Calculated properties

1. SnZnO₂ in C2/m: rev-vdW-DF2 mean distance from the Zn site to its 2 nearest neighbours 2.024 Å
2. Sn₃ZnO₄ in Cm: rev-vdW-DF2 mean distance from the Zn site to its 2 nearest neighbours 2.044 Å